| formula | symmetry | case | method | N↑ − N↓ summed over all Li atoms [electrons] | N↑ − N↓ summed over all N atoms [electrons] | N↑ − N↓ summed over all O atoms [electrons] | N↑ − N↓ summed over all Si atoms [electrons] |
|---|---|---|---|---|---|---|---|
| alpha-quartz SiO2 | P3221 | N on O's site next to interstitial Li, charge +1, spin 1/2, about C1 symmetry | DD-PBE0 on HSE06 geometries | 0.00 | 0.90 | 0.09 | 0.01 |